Computed values

Si(nPr)Cl3 adsorbed on dried amorphous SiO2, with strained, exposed Si and 1.4 free OH per nm², adsorbed as the whole molecule, 0.69 per square nanometre; r²SCAN+rVV10 (remark: one small patch, and a learned potential made the glass; the surface is metastable, as it has a lower form; at best metastable, as a reacted form is lower in r2SCAN+rVV10); energy cost of deforming the surface to its adsorbed geometry: 0.03 eV; energy cost of distorting the adsorbate from its free geometry to its adsorbed geometry: 0.02 eV; interaction energy of the strained adsorbate and surface in the distortion/interaction analysis: -0.84 eV; non-local van der Waals contribution to the adsorption energy: -0.53 eV
HexSH adsorbed on hydroxylated α-Al2O3(0001), with 15.3 bridging OH per nm², adsorbed as the whole molecule, 0.73 per square nanometre; r²SCAN+rVV10; energy cost of deforming the surface to its adsorbed geometry: 0.02 eV; energy cost of distorting the adsorbate from its free geometry to its adsorbed geometry: 0.06 eV; interaction energy of the strained adsorbate and surface in the distortion/interaction analysis: -0.89 eV; non-local van der Waals contribution to the adsorption energy: -0.43 eV